Computed values

fluorinated wurtzite ZnO(10-10) with 11.9 F per nm², Cl atom (bonded to Mo) of intact adsorbed MoO2Cl2, θ = 0.75 nm⁻²
functional: r2SCAN ΔSCF on r2SCAN+rVV10 geometries
remark: its lab check passed, but had no case like this; the surface is metastable, as it has a lower form; partly dissociated, with a bond stretched by over 18%; at best metastable, as a reacted form is lower; a bond of the surface opens
core-level Cl 2p3/2 binding energy (from the vacuum level of the adsorbate-free surface, calibrated to one measured line): 205.09 eV

hydroxylated m-HfO<sub>2</sub>(-111) slab with 2.3 singly coordinated and 2.3 bridge-bonded OH groups per nm² of surface, Cl atom (bonded to Sn; one of 2 alike) of intact adsorbed SnCl4, θ = 0.76 nm⁻²
functional: r2SCAN ΔSCF on r2SCAN+rVV10 geometries
remark: its lab check passed, but had no case like this; a bond of the surface opens
core-level Cl 2p3/2 binding energy (from the vacuum level of the adsorbate-free surface, calibrated to one measured line): 203.92 eV